Simulation summary

At the DFT-HSE06 level, Al_Ga-N_i in GaN (charge +1, spin 1, about Cs symmetry, nucleus: Ga with 4 N at 1.96 Å, 2.92 Å from the atom with the most spin) shows a quadrupole coupling eQVzz/h of ⁶⁹Ga of 2.58 MHz, a field-gradient asymmetry η of 0.56, a net spin on the atom (in its Voronoi cell) of 0.002 electrons, a net s spin on the atom (in its PAW sphere) of -0.001 electrons, a net p spin on the atom (in its PAW sphere) of -0.001 electrons and a net d spin on the atom (in its PAW sphere) of 0.001 electrons.
According to DD-PBE0 on HSE06 geometries, F_O-V_Ga in beta-Ga2O3 (charge +1, spin 3/2, on the Ga site with 4 O at a mean 1.84 Å and the O site with 3 Ga at a mean 1.91 Å, about Cs symmetry, nucleus: Ga with 6 O at 1.93 to 2.07 Å, 1.99 Å from the atom with the most spin, mean of 2 alike) (remark: the ground state is unsure) has a quadrupole coupling eQVzz/h of ⁶⁹Ga of 9.96 MHz and a net spin on the atom (in its Voronoi cell) of -0.006 electrons.
According to DD-PBE0 on HSE06 geometries, Ga_Zn-V_In in InGaZnO4 (P2/m) (Ga and Zn ordered in rows, charge -1, spin 1/2, on the In site with 6 O at a mean 2.19 Å, about Cs symmetry, nucleus: Ga with 4 O at 1.81 to 1.90 Å, part of the defect, 5.72 Å from the atom with the most spin) has a quadrupole coupling eQVzz/h of ⁶⁹Ga of -12.8 MHz and a net spin on the atom (in its Voronoi cell) of 0.000 electrons.